| Formula | Space group | System | Method | Remark | Result |
|---|---|---|---|---|---|
| amorphous Al2O3 with 7.2 OH per nm² | - | inhibitor layer of octylphosphonic acid (bound by OctPO3H2 → OctPO3H2*), 1.11 nm² cell | HSE06-D3(BJ)//r²SCAN+rVV10 | r2SCAN+rVV10 missed its lab check on layers' densities and losses; one patch of a glass that a learned potential made; some protons have moved; the slab has a lower form | saturation coverage (until sites run out or further molecules gain over 0.8 eV less than the first) 3.6 molecules per nm² |
| the reaction AlBr2Cl* → AlBr2* + Cl* on Al/Sc-terminated Al3Sc(111) | - | - | r²SCAN+rVV10//rev-vdW-DF2 | the same calculation in rev-vdW-DF2 missed its lab check | activation barrier from the adsorbed reactant 0.25 eV; energy of the transition state relative to the gas-phase reactant -1.79 eV |
| amorphous In-Ga-Zn oxide (In:Ga:Zn = 3:1:2) | - | O atom (neighbours Ga at 1.82 Å (which has 4 O), Ga at 1.84 Å (4 O), In at 2.27 Å (6 O)), defect-free, quenched sample 4 | r²SCAN ΔSCF | not checked against measurements; a learned potential made the glass | core-level O 1s binding-energy shift (relative to its element's mean in the defect-free film) 0.54 eV |
| a shorted capacitor of polar (Pca21) Hf0.5Zr0.5O2 (001) between W(110) electrodes | - | 8 cation planes thick, ordered alloy, bcc W strained to fit the film, abrupt single-domain model, polarization counted from cubic fluorite, with 1/2 O removed and 1/2 F added for each outermost cation at its top interface, polarized toward the top interface | r²SCAN+rVV10 | not checked against measurements | out-of-plane electric field in the film (negative if it opposes the polarization) 0.7 MV/cm |
| Ag-doped Σ13 (510)[001] symmetric tilt GB in fcc Cu | - | substitutional at Cu site, 3.07 solute atoms/nm² | LAK + Landauer transport | the same calculation in r2SCAN missed its lab check on pure metals' clean boundaries; may not be converged | specific resistance added to the clean boundary's 0.026 fΩ m²; specific resistance 0.141 fΩ m²; mean electron reflection probability 13.7 %; Landauer conductance per area 0.9718 ×10¹⁵ S/m² |
| non-crystalline In–Ga–Zn oxide with [In]:[Ga]:[Zn] = 5:1:6 | - | O atom (neighbours Ga at 1.85 Å (which has 4 O), In at 2.03 Å (5 O), In at 2.18 Å (5 O); 2.85 Å from the defect) at an O vacancy holding one H (charge +1; as H on metal; the missing O was bonded to 3 In; nearest metals In at 2.1 Å, In at 2.3 Å, In at 2.6 Å, In at 2.9 Å and In at 3.3 Å) | HSE06 ΔSCF on r²SCAN geometries | not checked against measurements; a learned potential made the glass; without the cell's charged background, about 0.2 eV higher per unit of positive charge | core-level O 1s binding-energy shift (relative to its element's mean in the defect-free film) 0.37 eV |
| single gas-phase pair of neutral N and K atoms | - | most stable electronic state found, E = 0 for the dissociated atoms | scalar-relativistic ωB97M-V | not checked against measurements | interaction energy (1.4 Å apart) 4.178 eV; interaction energy (1.5 Å apart) 2.919 eV; interaction energy (1.6 Å apart) 2.042 eV; interaction energy (1.8 Å apart) 0.557 eV; interaction energy (2 Å apart) -0.599 eV; interaction energy (2.2 Å apart) -1.044 eV |
| elementary step CH2CH* + O* → C2H2* + OH* on Ir(211) | - | - | RPBE//rev-vdW-DF2 | - | activation barrier from the separately adsorbed reactants 2.32 eV |
| clean NiAl(110) | - | surface Ni atom (bonded to 6 Al and 4 Ni, and to N of the adsorbate; 0.2 Å below the adsorbate-free surface's top heavy atom) beside intact adsorbed Co(CO)3(NO), adsorbed at an areal density of 1.08/nm² | r²SCAN+rVV10 | - | shortest bond length Ni-Al 2.37 Å; longest bond length Ni-Al 2.69 Å; shortest bond length Ni-Ni 2.68 Å; longest bond length Ni-Ni 3.00 Å; bond length Ni-N (to the adsorbate) 1.87 Å |
| dehydrated surface of amorphous SiO2 bearing strained, exposed Si centers and 1.4 free OH groups per square nanometer | - | RuO4 adsorbed, surface cell area 1.45 nm², p = 10 Pa | transition-state theory on optB88-vdW//r²SCAN+rVV10 | not checked against measurements; one patch of a glass that a learned potential made; the slab has a lower form | log10 of the equilibrium fractional coverage by the intact molecule, ignoring reactions (250 °C) -5.7 |
| gas-phase reaction Hf(SH)4 → Hf(SH)3 + SH | - | - | a collision-limit estimate on ωB97M-V//PBE0-D3(BJ) | not checked against measurements | log10 of an upper bound on the high-pressure rate constant in s⁻¹ (200 °C) -25.2; log10 of an upper bound on the high-pressure rate constant in s⁻¹ (300 °C) -17.5; log10 of an upper bound on the high-pressure rate constant in s⁻¹ (400 °C) -12.2 |
| S substituting for Ti at the (113) twin boundary in C54 TiSi2 | - | 1.4 solute atoms per nm², with a the shortest axis and c the longest | LAK + Landauer transport | the same calculation in r2SCAN missed its lab check on pure metals' clean boundaries; may not be converged | specific resistance added to the clean boundary's 0.53 fΩ m²; specific resistance 2.19 fΩ m²; mean electron reflection probability 57.0 %; Landauer conductance per area 0.2603 ×10¹⁵ S/m² |
| zinc-blende GeSi | F-43m | Sc on Ge's site | r2SCAN meta-GGA | - | Bader charge of the Sc atom (defect charge 0) 1.48 e; Bader charge of the Sc atom (defect charge -1) 1.56 e |
| gaseous SiMe(CF3)⁺ | - | doublet, cation of: methyl(trifluoromethyl)silicon | ωB97X-D3(BJ) | - | zero-point energy 1.353 eV |
| amorphous InGaZnO4 of low density (5.53 g/cm³) | - | Ga atom (bonded to 4 O at 1.80 to 1.88 Å), defect-free, quenched sample 2 | HSE06 on r²SCAN geometries | such values missed their lab check; a learned potential made the glass | quadrupole coupling C_Q of ⁷¹Ga -21.1 MHz |
| Ni(PF3)4(g) + Si2H6(g) → NiSi2(s) + 4 PF3(g) + 3 H2(g) | - | - | ωB97M(2) with measured sublimation enthalpies and rev-vdW-DF2's formation energy of the solid | the same calculation in ωB97M-V missed its lab check | reaction enthalpy at 298 K 2.12 eV |